Computed values

Compound & Space group & Theory & Result \\
\hline
LaYPd2 & Amm2 & GGA-PBEsol & density of states N(E) averaged over approximately EF ± 0.2 eV 0.657 states/eV per atom; ⟨vF⟩ 4.426 10⁵ m/s; Voigt–Reuss–Hill shear modulus 25.76 GPa; VRH Young's modulus 70.04 GPa; intraband plasma frequency ωp (isotropic average) 4.227 eV; directionally averaged resistivity–mean free path product 14.08 10⁻¹⁶ Ω m² \\
LuScSe2 & R3m & WC & density of states N(E) averaged over approximately EF ± 0.2 eV 0.366 states/eV per atom; ⟨vF⟩ 3.020 10⁵ m/s \\